Simulation summary

Calculations on cubic lithium fluoride in Fm-3m (under [110] uniaxial tensile stress) with r²SCAN yield a Young's modulus (at small strain) of 150 GPa.